Q: What does r²SCAN give for Cs$_2$MgH$_4$ in I4/mmm (+2.4% biaxial strain in the (100) plane, other dimensions held)?
A: The ε(0) is 10.9.